Formula	System	Functional	Remark	Energy required for removal at the least strongly held site found, any ligands being taken from the surface [eV]
4H-SiC(11-20) with 3.7 HF nm⁻² adsorbed on the initially clean surface	removal of one surface atom as SiF(g), in-plane supercell area: 1.07 nm2	HSE06//r2SCAN+rVV10	not checked against measurements; an upper bound	9.42
Ge(111), with one H on each top Ge atom, after replacing 7.2 H per nm² by Cl	removal of one surface atom as GeCl(g), 1.25 nm² cell	r2SCAN+rVV10	not checked against measurements; an upper bound	4.72
monolayer MoS2 with 8.6 × 10¹⁴ cm⁻² of adsorbed hydrogen	removal of one surface atom as H2S(g), in-plane supercell area: 1.40 nm2	RPBE//r2SCAN+rVV10	not checked against measurements; a rebuilt layer, which a real surface needn't reach; an upper bound; its electronic state is in doubt	-1.57
(0001) surface of AlN, three quarters of its topmost aluminum atoms capped by OH and the remainder by H2O, following adsorption of 4.0 HCl per square nanometer	removal of one surface atom as AlCl3(g), in-plane supercell area: 1.00 nm2	rev-vdW-DF2//r2SCAN+rVV10	not checked against measurements; a rebuilt layer, which a real surface needn't reach; an upper bound; the polar slab has an unscreened field; the starting surface has a lower form	3.60
GaAs (110) surface, bare before adsorption, with 4.4 × 10¹⁴ H atoms/cm² adsorbed	removal of one surface atom as GaH3(g), in-plane supercell area: 1.35 nm2	r2SCAN+rVV10	not checked against measurements; an upper bound	4.47
HCl-treated amorphous InGaZnO4 (bare before treatment, 6.0 HCl/nm² adsorbed)	removal of one surface atom as H2O(g), in-plane supercell area: 1.16 nm2	r2SCAN+rVV10	not checked against measurements; a rebuilt layer, which a real surface needn't reach; an upper bound; one patch of a glass that a learned potential made	0.82
initially bare Ag(111), after adsorbing 3.5 H per nm²	removal of one surface atom as AgH(g), 0.86 nm² cell	RPBE//r2SCAN+rVV10	not checked against measurements; an upper bound	2.04
originally adsorbate-free Si(111) in the (2×2) adatom/rest-atom reconstruction, with 10.4 Cl nm⁻² added by adsorption	removal of one surface atom as SiCl2(g), in-plane supercell area: 1.53 nm2	RPBE//r2SCAN+rVV10	not checked against measurements; a rebuilt layer, which a real surface needn't reach; an upper bound	0.90
GaN(0001), with NH2 on three in four of the top Ga atoms and NH3 on the rest, after adsorbing 7.6 HF per nm²	removal of one surface atom as NH3(g), 1.05 nm² cell	RPBE//r2SCAN+rVV10	not checked against measurements; an upper bound; the polar slab has an unscreened field	0.05
initially bare ZrN(100), after adsorbing 4.8 Br per nm²	removal of one surface atom as ZrBr4(g), 0.84 nm² cell	rev-vdW-DF2//r2SCAN+rVV10	not checked against measurements; an upper bound	6.21
bare Nb(110) following fluorine adsorption, 3.3 × 10¹⁴ cm⁻² F added	removal of one surface atom as Nb(g), in-plane supercell area: 0.92 nm2	rev-vdW-DF2//r2SCAN+rVV10	not checked against measurements; an upper bound	8.60
reconstructed hydroxylated (0001) surface of hexagonal La2O3, carrying OH groups, following adsorption of 3.3 HCl per nm²	removal of one surface atom as H2O(g), in-plane supercell area: 1.20 nm2	r2SCAN+rVV10	not checked against measurements; a rebuilt layer, which a real surface needn't reach; an upper bound	1.76
H-terminated diamond(100)-(2×1), one H per dimer atom, after adsorption of 2.0 HCl per nm²	removal of one surface atom as CCl2(g), in-plane supercell area: 1.01 nm2	RPBE//r2SCAN+rVV10	not checked against measurements; a rebuilt layer, which a real surface needn't reach; an upper bound	5.00
bare Pd(111) following oxygen adsorption, 5.1 × 10¹⁴ cm⁻² O added	removal of one surface atom as PdO(g), in-plane supercell area: 0.79 nm2	RPBE//r2SCAN+rVV10	not checked against measurements; a rebuilt layer, which a real surface needn't reach; an upper bound; its electronic state is in doubt; r2SCAN+rVV10's magnetism here may be an artefact	4.13
MgO(111) after fluorination, with 13.1 bridging F/nm², plus 2.2 HF/nm² adsorbed	removal of one surface atom as H2O(g), in-plane supercell area: 0.92 nm2	rev-vdW-DF2//r2SCAN+rVV10	not checked against measurements; an upper bound	3.25
InP (110) surface, bare before adsorption, with 4.1 × 10¹⁴ N atoms/cm² adsorbed	removal of one surface atom as In(g), in-plane supercell area: 1.47 nm2	RPBE//r2SCAN+rVV10	not checked against measurements; a rebuilt layer, which a real surface needn't reach; an upper bound	3.00